Simulation summary

r²SCAN+SOC run on RbYAg8 (space group C2/m) finished: density of states within about 0.2 eV of the Fermi energy = 0.303 states/eV per atom
LDA (VWN) run on LiIr (space group #187), shear strain of +4.5% between the [0001] and [112̄0] directions finished: density of states within about 0.2 eV of the Fermi energy = 0.630 states/eV per atom
RPBE run on LiPbN (space group #131), under 1.5 GPa pressure finished: density of states within about 0.2 eV of the Fermi energy = 0.243 states/eV per atom
r2SCAN run on Ag₂Al₃ (space group #164), ε_[0001] = -3%, uniaxial finished: density of states within about 0.2 eV of the Fermi energy = 0.266 states/eV per atom, total energy per atom referenced to zero strain = 8.935 meV/atom, longitudinal stress in uniaxial tension (+) or compression (−) = -5.787 GPa
LDA run on fluorite-type nickel disilicide finished: density of states within about 0.2 eV of the Fermi energy = 0.292 states/eV per atom, average band velocity magnitude at E_F = 6.620 10⁵ m/s
SCAN run on B2 TiCo (space group Pm-3m) (remark: doubtful) finished: density of states within about 0.2 eV of the Fermi energy = 1.435 states/eV per atom, average band velocity magnitude at E_F = 3.056 10⁵ m/s
RPBE run on Sn2P (space group I41/amd), +2.25% biaxial strain in the (001) plane, other dimensions held finished: density of states within about 0.2 eV of the Fermi energy = 0.392 states/eV per atom
PBEsol run on MnFeAlAs (space group #4), ε_[100] = +2%, uniaxial finished: density of states within about 0.2 eV of the Fermi energy = 0.614 states/eV per atom, near-E_F spin polarization = -60.12 %, maximum local spin moment = 1.922 μB, total energy per atom referenced to zero strain = 3.539 meV/atom, longitudinal stress in uniaxial tension (+) or compression (−) = 4.441 GPa